PbZr3O4H6 (space group Fm-3m), pressurized to 12 GPa by r²SCAN+rVV10 => calculated lowest direct bandgap 1.875 eV
TiGeSi4N8 (space group Pm) by r²SCAN => harmonic mean of the directional hole effective masses 1.083 mₑ
Pt3NiGeSi3 (space group Pm), (001) biaxial strain, ε = +0.8% by GGA-PBE => d_max from Pt to its first coordination shell 2.981 Å, out-of-plane strain normal to (001) -0.845 %
CrMoN2 (space group P-3m1), -3% biaxial strain in the (10-10) plane by GGA-PBE (remark: doubtful) => density of states within about 0.2 eV of the Fermi energy 0.667 states/eV per atom, ⟨v_F⟩ 4.260 10⁵ m/s, elastic strain energy 41.55 meV/atom, direction-averaged in-plane stress σ_ip (positive for tension) -24.26 GPa